Calculated properties

Ga2GeO5 (C2/c) by r2SCAN, averaged at 300 K → mean hole mass 2.53 mₑ
Be2CoPt (Fm-3m) by DFT (r2SCAN) → largest atomic moment 1.00 μB, magnetisation 0.00 T, size of the spin polarisation at Fermi level 0.0 %, lead of parallel spins over the best other order -45 meV per magnetic atom
NaNiTe (P4/nmm) by r2SCAN+rVV10 → density 5.57 g/cm³, cohesive energy 3.31 eV/atom, states at Fermi level 0.16 per eV per atom
cuprous bromide (Fm-3m) by DFT (r2SCAN) → static dielectric constant 77.6 [measured: CuBr (zincblende, F-43m): static permittivity = 8 (298 K)]